According to PET-MAD-S 1.6 (machine-learned potential), CdHg$_3$Te$_4$ [No. 38] has a volume of 35 Å3/atom. At the HSE06 hybrid DFT level, In2Ga3P3Se3 [Pmm2] shows a calculated band-gap energy of 1.3 eV. At the WC level, Au$_3$Sn$_4$ [No. 12] shows a volume of 24 Å3/atom. According to r2SCAN meta-GGA, Mg$_2$WO$_5$ [No. 63] has a conduction-band effective mass of 1.33 m_e.